First-principles data

Q: What does DFT-PBE give for MgGe₂ZnO₄ [#156] (remark: doubtful: it includes the strain energy of another functional's geometry)?
A: The ΔEf is -1.33 eV/atom.

Task: estimate the DFT-PBE result for cubic Laves phase ScFe₂.
Answer: N(E) within ~0.2 eV of EF 0.759 states/eV per atom, spin polarisation near the Fermi level 22.91 % and maximum local spin moment 1.699 Bohr magnetons

Q: What does MACE-MPA-0+D3(BJ) (machine-learned potential) give for HfZrO3S [Pmm2]?
A: The ΔEf is -3.03 eV/atom.

Q: What does DFT-PBE give for Ni₄InGe [#187]?
A: The calculated VBM–CBM gap is 0.00 eV.

Task: estimate the WC result for CoPt₂Ni [#156] (-1.5% biaxial strain in the (0001) plane).
Answer: N(E) within ~0.2 eV of EF 1.149 states/eV per atom, average band velocity magnitude at EF 3.312 10⁵ m/s, spin polarisation near the Fermi level -65.59 % and maximum local spin moment 1.948 Bohr magnetons

Task: estimate the DFT-PBEsol result for a sheet of gallium(II) sulfide (+1.5% uniaxial strain in its plane, at right angles to a shortest lattice vector, other dimensions held).
Answer: ionization potential (IP) 6.21 eV

Q: What does DFT-PBE give for MnNiP [#189]?
A: The lattice parameter a is 5.861 Å, the c-axis lattice parameter is 3.457 Å, the crystal density is 7.006 g/cm3 and the average nearest-neighbor distance is 2.261 Å.

Q: What does PET-OMAD-S+D3(BJ) (machine-learned potential) give for β-silicon nitride [#176]?
A: The min. optical phonon freq. at Γ (imag. as negative) is 169.9 1/cm.